First-principles data

r2SCAN+rVV10 predicts that ZnC₄N₂H₄I₂ in P2₁/m has an elastic constant C11 of 21.1 GPa, an elastic constant C12 of 11.5 GPa, an elastic constant C13 of 9.8 GPa, an elastic constant C22 of 19.2 GPa, an elastic constant C23 of 5.3 GPa and an elastic constant C33 of 17.5 GPa.
r2SCAN gives InCrSe2 in R3m a ΔHf of -0.64 eV per atom.
r2SCAN+rVV10 gives Rb2Na3InBr6 in C2/m an effective mass of electrons of 1.00 m_0.
r2SCAN predicts that ScNiRuP2 in I-4m2 has an ε2^inter(3 eV) of 12 and an ε2^inter(5 eV) of 8.2.
r2SCAN+rVV10 gives CrTe₂F in R3̄m a ΔHf of -0.64 eV per atom.
r2SCAN gives Nb6FePt in Pm-3 a number of electrons in occupied 4d states per Nb atom of 4.3, a centre of gravity of the occupied Nb 4d states with respect to the Fermi energy of -2.15 eV, a number of electrons in occupied 3d states per Fe atom of 6.6, a centre of gravity of the occupied Fe 3d states with respect to the Fermi energy of -2.63 eV, a number of electrons in occupied 5d states per Pt atom of 8.7 and a centre of gravity of the occupied Pt 5d states with respect to the Fermi energy of -4.47 eV.
r2SCAN+U gives K₅Np₃O₁₂ in P6̄2m a number of electrons in occupied 2p states per O atom of 4.6 and a centre of gravity of the occupied O 2p states with respect to the Fermi energy of -2.49 eV.
r2SCAN gives Mg₆NiAg₅ in Immm an average Bader charge of Mg of 1.55 e, an average Bader charge of Ni of -1.82 e and an average Bader charge of Ag of -1.50 e.
r2SCAN+U+rVV10 predicts that Rb₂CrSnBr₆ in I4/mmm has a magnitude of the Cr spin magnetic moment with spin-orbit coupling of 3.59 Bohr magnetons.
r2SCAN gives La₂PdAu₃Ge₄ in P4mm a bare intraband plasma frequency ħω_p of 4.45 eV, a minimum unscreened ħω_p over polarizations of 3.27 eV, a lowest plasmon energy ħω_pl of 12.77 eV, an absorptance averaged over the solar spectrum in the opaque limit of 42 %, a visible transmittance T_vis at a film thickness of 10 nm of 24 % and a width of the hyperbolic frequency range of 0.00 eV.
r2SCAN gives Ca₄PtIn in C2/c a volume of 30.0 Å^3/atom.
r2SCAN predicts that Rh₂GeP in Pmc2₁ has an avg. Im ε_inter for λ from 800 to 2500 nm of 10.
r2SCAN gives BaRhIrP₂ in I4̄m2 a ΔHf of -1.05 eV per atom.
r2SCAN predicts that BaPd2Zn9 in I41/amd has an ε2^inter(3 eV) of 11 and an ε2^inter(5 eV) of 4.5.
HSE06 gives BaHgBe₂F₈ in C2/m a theoretical smallest direct gap of 5.93 eV, a theoretical band gap including spin-orbit coupling of 5.53 eV and a theoretical direct band gap with SOC of 5.78 eV.
r2SCAN+U+rVV10 shifted to the HSE06 gap predicts that TlTi₂Br₆ in C2/m has a n∞ of 2.38, an optical permittivity ε_opt of 5.64, a real part of the complex refractive index at 589 nm of 1.98, a long-wavelength birefringence of 0.910, a Δn(589 nm) of 0.454 and a lowest photon energy with direct absorption coefficient α_dir ≥ 1 μm⁻¹ of 0.81 eV.
r2SCAN+rVV10 predicts that La₃Y₂Se₆ in R3̄m has an ε1 at 633 nm of 3.7 and a dielectric loss factor ε″ at 633 nm wavelength of 2.0.
r2SCAN predicts that LuSeF in Pnma has an electron effective mass along [100] of 0.68 m_0, a b-axis electron effective mass of 2.1 m_0 and a conduction-band effective mass along c of 22 m_0.
r2SCAN predicts that SrAu₂Zn₂ in I4/mmm has an ε1 at 633 nm of -17 and a dielectric loss factor ε″ at 633 nm wavelength of 17.
r2SCAN gives Cu2Nb8O21 in C2/m a splitting of the top two valence bands of 0.00 eV.
r2SCAN predicts that La₇Ta₃W₄O₃₀ in P1̄ has a rate of change of the band gap with pressure of 9.9 meV/GPa, a theoretical dE_g/d ln V of -1.22 eV and a bulk modulus of 123 GPa.
r2SCAN gives Nb₅Sn in Cmmm a G-modulus of 54.3 GPa, a Young's modulus of elasticity of 147 GPa, a Poisson's coefficient ν of 0.36, a volumetric mass density of 8.72 g/cm³, a bulk modulus of 169 GPa and a universal anisotropy of 0.30.
r2SCAN predicts that NiRhPtZn in I-4m2 has an ε1 at 633 nm of -8.0 and a dielectric loss factor ε″ at 633 nm wavelength of 27.
r2SCAN+rVV10 predicts that C₂₈H₃₄Cl₄Cu₂N₄O₂ in P1 has an average Bader charge of N of -1.30 e, an average Bader charge of H of 0.10 e, an average Bader charge of Cu of 1.07 e, an average Bader charge of C of 0.16 e, an average Bader charge of O of -1.22 e and an average Bader charge of Cl of -0.64 e.